Formula  Case  Functional  Remark  Result
chd adsorbed on Si/Ti-terminated Ti5Si3(0001)  chd: 1,3-cyclohexadiene  rev-vdW-DF2  the program warned about an electronic state  closest C(ads)–Ti(surf) contact 2.27 Å; closest C(ads)–Si(surf) contact 2.17 Å; closest H(ads)–Ti(surf) contact 2.00 Å; longest intra-adsorbate C-C bond length 1.55 Å
cyclo[CH₂CH₂CH₂CH₂CH₂CH₂] on the Si/Ti-terminated C54 TiSi₂(131) surface (a < b < c setting)  -  rev-vdW-DF2  -  closest C(ads)–Ti(surf) contact 2.60 Å; closest H(ads)–Ti(surf) contact 2.06 Å; length of the C–C bond in the adsorbed state 1.53 Å